BaSc(AsO4)2 (C2/m) by r²SCAN -> depth of the opposite-spin VBM below the overall VBM 0.02 eV, absolute difference between majority- and minority-spin CBM energies 3.33 eV
KBaUCl6 (P-31c) by r2SCAN+U -> depth of the opposite-spin VBM below the overall VBM 3.23 eV, absolute difference between majority- and minority-spin CBM energies 0.31 eV
MgNiCo3O8 (R-3m) by r2SCAN+U -> depth of the opposite-spin VBM below the overall VBM 0.48 eV, absolute difference between majority- and minority-spin CBM energies 0.10 eV
MgV2O2F6 (P1) by r2SCAN+U -> depth of the opposite-spin VBM below the overall VBM 2.01 eV, absolute difference between majority- and minority-spin CBM energies 0.83 eV